First-principles data

r2SCAN+rVV10 predicts that polar orthorhombic (Pca21) HfO2 with Y on 6.25% of the cation sites and compensating vacancies on 1.56% of the O sites (+3% biaxially strained (111) film, disorder represented by a single Hf30Y2O63 SQS, concerted polarization flip along the tetragonal pathway) (remark: this method missed its lab check; the tetragonal structure is no minimum here, so the path may pass by others; real films switch at far lower fields) has an intrinsic coercive field from max. dE/dP along the path, forward switching of 14.3 MV/cm and an intrinsic coercive field from max. dE/dP along the path, backward switching of 5.1 MV/cm.
DFT-r2SCAN gives Sr,Ta-codoped polar orthorhombic HfO2 (Pca2₁) with 6.25% Sr and 12.5% Ta on the cation sites (fully relaxed, one Hf26Ta4Sr2O64 SQS, uniform shift-across (SA) switching path through Pbcm, O passing through the cation planes) (remark: the same calculation in r2SCAN+rVV10 missed its lab check; real films switch at far lower fields) an intrinsic coercive field from max. dE/dP along the path, forward switching of 20.3 MV/cm and an intrinsic coercive field from max. dE/dP along the path, backward switching of 16.3 MV/cm.
DFT-PBEsol predicts that polar o-HfO2 (Pca21) with 12.5% La on the cation sublattice, 3.12% compensating vacancies on the O sublattice and sequential dopant filling of neighboring cation planes normal to the a axis (mechanically free Hf28La4O62 cell, single-domain switching, spacer layers turning polar and polar layers nonpolar) (remark: the same calculation in r2SCAN+rVV10 missed its lab check; real films switch at far lower fields) has an intrinsic coercive field from max. dE/dP along the path, forward switching of 10.0 MV/cm and an intrinsic coercive field from max. dE/dP along the path, backward switching of 7.1 MV/cm.
DFT (LDA) predicts that polar orthorhombic (Pca21) HfO2 with Lu on 6.25% of the cation sites and compensating vacancies on 1.56% of the O sites ((111) film at 0% biaxial strain, one quasi-random Hf30Lu2O63 cell, uniform polarization reversal through the tetragonal structure) (remark: the same calculation in r2SCAN+rVV10 missed its lab check; real films switch at far lower fields) has an intrinsic coercive field from max. dE/dP along the path, forward switching of 14.3 MV/cm and an intrinsic coercive field from max. dE/dP along the path, backward switching of 13.7 MV/cm.
DFT-PBEsol gives polar orthorhombic (Pca21) HfO2 with Ca on 6.25% of the cation sites and compensating vacancies on 3.12% of the O sites (0% biaxially strained (001) film, disorder represented by a single Hf30Ca2O62 SQS, concerted polarization flip along the tetragonal pathway) (remark: the same calculation in r2SCAN+rVV10 missed its lab check; the tetragonal structure is distorted; real films switch at far lower fields) an intrinsic coercive field from max. dE/dP along the path, forward switching of 15.4 MV/cm and an intrinsic coercive field from max. dE/dP along the path, backward switching of 10.4 MV/cm.
DFT (LDA) gives Sr,W-codoped polar orthorhombic HfO2 (Pca2₁) with 6.25% Sr and 6.25% W on the cation sites (stress-free, single Hf28Sr2W2O64 special quasirandom structure, collective polarization reversal through the nonpolar tetragonal intermediate) (remark: the same calculation in r2SCAN+rVV10 missed its lab check; real films switch at far lower fields) an intrinsic coercive field from max. dE/dP along the path, forward switching of 10.4 MV/cm and an intrinsic coercive field from max. dE/dP along the path, backward switching of 13.3 MV/cm.
DFT (LDA) gives polar orthorhombic (Pca21) HfO2 with Gd on 6.25% of the cation sites and compensating vacancies on 1.56% of the O sites (biaxially strained (-2%) (001) film, single Hf30Gd2O63 SQS, coherent polarization reversal by exchange of the polar and nonpolar spacer layers) (remark: the same calculation in r2SCAN+rVV10 missed its lab check; real films switch at far lower fields) an intrinsic coercive field from max. dE/dP along the path, forward switching of 13.7 MV/cm and an intrinsic coercive field from max. dE/dP along the path, backward switching of 9.2 MV/cm.
DFT-PBEsol gives polar orthorhombic (Pca21) HfO2 with Gd on 12.5% of the cation sites and compensating vacancies on 3.12% of the O sites ((111) film at -2% biaxial strain, one quasi-random Hf28Gd4O62 cell, uniform polarization reversal with the polar and spacer layers swapping roles) (remark: the same calculation in r2SCAN+rVV10 missed its lab check; includes an atom's hop to another site; real films switch at far lower fields) an intrinsic coercive field from max. dE/dP along the path, forward switching of 11.5 MV/cm and an intrinsic coercive field from max. dE/dP along the path, backward switching of 3.1 MV/cm.